First-principles data

- Cu2ZnIn2S5 in Cm, holes: r2SCAN+SOC (remark: The undoped crystal's own electrons and holes change the coefficient by 10 μV/K or more up to 10¹⁹ per cm³ at 600 K and up to 10²⁰ at 900 K, and the second set's often at heavier doping and lower temperature too. Those values, of which some even have their sign reversed, hang on the gap, and on giving electrons and holes the same relaxation time. r2SCAN usually makes a gap too narrow. HSE06 gives these bands a gap of 1.17 eV) Seebeck coefficient at 600 K (doping 1e+18 per cm³) -82 μV/K, Seebeck coefficient at 600 K (doping 1e+19 per cm³) 343 μV/K, Seebeck coefficient at 600 K (doping 1e+20 per cm³) 205 μV/K, Seebeck coefficient at 600 K (doping 1e+21 per cm³) 68 μV/K
- barium niobium oxide BaNb2O6 in Pmma, no. 51, electrons in the conduction band: HSE06+SOC Seebeck coefficient at 600 K (doping 1e+18 per cm³) -626 μV/K, Seebeck coefficient at 600 K (doping 1e+19 per cm³) -428 μV/K, Seebeck coefficient at 600 K (doping 1e+20 per cm³) -231 μV/K, Seebeck coefficient at 600 K (doping 1e+21 per cm³) -66 μV/K